Simulation summary

DFT-HSE06 predicts that Ba4LuYGa2O10 (P-1, triclinic) has a computed electronic band gap of 5.01 eV.

HSE06+D3 gives SiN (P6_3/mmc, hexagonal) a ΔHf of -0.83 eV per atom.

DFT-r2SCAN gives LaPd2Hg3 (P6/mmm, hexagonal) a magnetic moment of 0.00 μB/atom.

r2SCAN+rVV10 predicts that an Ag3CdIn4(001) slab (P1, triclinic) (remark: perhaps lowered by a distortion) has a specific surface energy of 0.63 J m-2.

DFT-r2SCAN gives a MnCo3(110) slab (Fm-3m, cubic) a specific surface energy of 2.28 J m-2.

DFT-r2SCAN predicts that BaLa2MnTeS4 (I4/mcm) has a V/N of 26.7 Å³ per atom.

r2SCAN+U gives KCuO2 (P4/mbm) (temperature: 300) a phonon thermal conductivity κph in the direction where it is highest, from the Boltzmann equation with r2SCAN+U at 300 K of 31.13 W/(m K), a κl,avg (300 K, isotopically pure, BTE, r²SCAN+U) of 12.65 W/(m K), a four-phonon contribution to the total scattering rate of heat-carrying phonons at 300 K (BTE, r2SCAN+U) of 19.1 %, a Λ50 (r2SCAN+U phonon BTE, 300 K) of 12.9 nm, a lattice thermal conductivity along the a axis at 300 K from the Boltzmann transport equation with r2SCAN+U of 3.13 W/(m K) and a b-axis lattice thermal conductivity κl at T = 300 K from Boltzmann transport theory at the r²SCAN+U level of 3.13 W/(m K).

a learned potential, harmonic, on a structure that the potential relaxed and DFT didn't predicts that CaCrP2O7 (P2_1/c, monoclinic) (element: Ca) has a lowest zone-center optical phonon frequency (MLIP, imaginary shown as negative) of 75 cm⁻¹, a MLIP highest zone-center phonon frequency without the non-analytical correction of 1217 cm⁻¹, a lowest cell-doubling zone-boundary phonon frequency (MLIP, imaginary modes shown as negative) of 46 cm⁻¹, an imaginary soft-mode frequency from an ML potential (most negative value, 0 if none) of 0 cm⁻¹, a highest phonon wavenumber calculated with a machine-learning force field of 1219 cm⁻¹ and a MLIP-predicted mean phonon wavenumber of 497 cm⁻¹.

DFT-r2SCAN predicts that a La2Si2As2P3H(102) slab (P2_1, monoclinic) has an E_vac − E_VBM of 4.44 eV.

Boltzmann equation in PET-MAD, on a structure that the potential relaxed and DFT didn't predicts that Ca3Mg2O2N2 (R-3m, rhombohedral) (temperature: 300, grain: 20) has a κC/(κP + κC) at 300 K (phonon BTE, ML potential) of 6.48 %, a 4-phonon scattering normalised by total scattering for heat-transporting modes at 300 K (phonon Boltzmann equation, MLFF) of 10.8 %, a cutoff MFP giving half of the total lattice thermal conductivity at 300 K by the BTE with a machine-learned force field of 13.9 nm, a 300 K lattice thermal conductivity (LTC) along a from the Peierls–Boltzmann equation using a machine-learned potential of 10.77 W/(m K), a lattice thermal conductivity along the b axis at 300 K from the Boltzmann transport equation with a machine-learning potential of 10.77 W/(m K) and a MLIP-based BTE lattice thermal conductivity along c at 300 K of 7.21 W/(m K).

PBEsol, at 300 K with vibrations gives WOs3 (P63/mmc) an atomic volume at 300 K with phonon contributions (PBEsol) of 14.38 Å³ per atom.

perturbation theory (r2SCAN) gives zinc-blende BeTe a clamped-ion permittivity ε∞ used for AMSET transport calculations of 6.9.